Calculated properties

Zr2BaSrO6 [Pmm2, No. 25] by DFT (PBEsol) -> mean electron effective mass 0.57 m_e
AlGaPSb [Pmm2, No. 25] by PBE+D3 (remark: doubtful: the gap is so narrow that the bands may be inverted) -> mean electron effective mass 0.15 m_e